| Formula | Symmetry | Theory | Result |
|---|---|---|---|
| GdTa₃O₉ | P2₁/m | r²SCANh | band gap calculated with the r2SCANh hybrid functional 4.68 eV; Eg,dir − Eg (r2SCANh) 0.16 eV |
| Ni₁₆SnSi₁₅O₄₈ | P1 | r²SCANh | band gap calculated with the r2SCANh hybrid functional 4.05 eV |